Computed values

Formula	Symmetry	Case	Theory	Remark	Result
C2H12In2N2	P21/c	-	MVS	doubtful	directional harmonic mean hole mass ⟨1/m_h*⟩⁻¹ 1.915 mₑ
B6CaO12Pb2	R-3	-2.25% biaxial (0001) strain at constant perpendicular cell length	HSE06	-	computed minimum direct band gap 5.635 eV
ordered BBr1.5I1.5	Pm	pressurized to 8 GPa	HSE06+D3	-	mean atomic volume 24.7 Å³ per atom
CS2	Cmce	pressurized to 4 GPa	evGW0@r2SCAN	-	computed minimum direct band gap 4.206 eV
HfZr2N	Cmc21	-	PBEsol	-	ΔH_f -1.05 eV atom⁻¹
Bi2KO6Ru	R3	biaxial ε_∥ = -1.2%, (0001) plane	PET-OMat-S (machine-learned potential)	-	strain-induced change in total energy 2.338 meV/atom; average in-plane stress (tensile positive) -1.978 GPa
Li3NpS4	Pmmm	-	HISS	doubtful: it includes the strain energy of another functional's geometry	configurational energy (Fmmm ordering taken as zero) 98.36 meV/atom
BaLa2O2	I4/mmm	biaxial ε_∥ = +1%, (110) plane	r2SCAN	-	strain-induced change in total energy 1.155 meV/atom; average in-plane stress (tensile positive) 0.618 GPa
AlPd2Ti	P6_3/mmc	-	HSE06	-	DOS near E_F (about ±0.2 eV) 0.464 states/eV per atom
CuPdZn4	C2/m	-	HSE06	-	DOS near E_F (about ±0.2 eV) 0.223 states/eV per atom
CoLiN	Pmn2_1	biaxial ε_∥ = +3%, (010) plane	WC	-	computed bandgap 0.00 eV
AuC2U	P4/nmm	-	PBEsol	-	computed bandgap 0.00 eV